Ba4PtP, (001) film, about 10 Å thick (on the ordered crystal's own axes), with Pd for the outermost Pt by PBEsol => electronic density of states near the Fermi level (within about 0.2 eV) 0.945 states/eV per atom
(100) W4Mn surface in I4/m, 3.4 Å thick film by HSE06 => calculated electronic band gap 0.00 eV
(101) Y3Ni2Zn surface in P4/mmm, 9.7 Å thick film by HSE06 => electronic density of states near the Fermi level (within about 0.2 eV) 0.461 states/eV per atom
Rh5Sn in C2/m, (010) surface, 3.9 Å film by PBEsol => WF 5.05 eV
BeZnSiGeAs4 in I-4 by r2SCAN => bulk elastic modulus 78 GPa
(101) IrNiSn4 surface in P4/mmm, 3.6 Å thick film by HSE06 (remark: doubtful) => electronic density of states near the Fermi level (within about 0.2 eV) 0.498 states/eV per atom
Sc4In3N7 in Imm2, neutral In-on-Sc antisite (site 2 of 4), 28-atom cell, from the pure elements by LDA (remark: doubtful: it includes the strain energy of another functional's geometry) => defect formation enthalpy ΔHf 4.39 eV
(001) ZrTiSn surface in P4/nmm, 7.7 Å thick film by HSE06 (remark: doubtful: it includes the strain energy of another functional's geometry) => surface energy γ 1.24 J/m^2